With HISS, we obtain for an O vacancy near the interface of m-HfO2(001) on a-SiO2 (d = 3.4 Å from interface 1 into the monoclinic HfO2 layer, site with 3 Hf nearest neighbours) (remark: one site in one model; the same calculation in HSE06 missed its lab check) an E_t − E_V (0/-2, m-HfO2) of 6.05 eV.